Computed values

formula	space group	system	functional	remark	net spin on the atom (in its Voronoi cell) [electrons]
polar orthorhombic HfO2	Pca2_1, no. 29	complex formed by a Si atom occupying a Hf lattice site and a Si atom occupying a Hf lattice site, charge -1, spin 1/2, about C1 symmetry, nucleus: Si with 6 O at 1.79 to 1.87 Å, part of the defect, 3.12 Å from the atom with the most spin	DD-PBE0 on HSE06 geometries	this charge is never the stable one; the electron may be partly the host's own	0.011